We ran DFT-PBEsol on fcc Rh and found that its density of states N(E) averaged over approximately EF ± 0.2 eV is 1.258 states/eV per atom, its mean Fermi velocity ⟨vF⟩ is 6.258 10⁵ m/s, its Voigt–Reuss–Hill shear modulus is 174.5 GPa, its Young's modulus E in the Hill approximation is 438.0 GPa, its elastic stiffness coefficient c11 is 472.1 GPa and its elastic stiffness coefficient c12 is 210.9 GPa. Experiment gives it a shear modulus of 147.1 GPa (fcc), a Young's modulus of 386 GPa (293 K, 99% purity), a C11 of 413 GPa (single crystal) and a C12 of 194 GPa (single crystal).

When hexagonal molybdenum phosphide (MoP) [P63/mmc, no. 194] (+3% biaxial strain parallel to (10-10)) is calculated with DFT (LDA), the density of states N(E) averaged over approximately EF ± 0.2 eV is 0.452 states/eV per atom.